compound; space group; method; remark; mixing energy relative to GdTlS₂ and GdRbS₂ in the R-3m structure [meV per atom]
Gd₃RbTl₂S₆; #12; B1WC; doubtful: it includes the strain energy of another functional's geometry; -2.505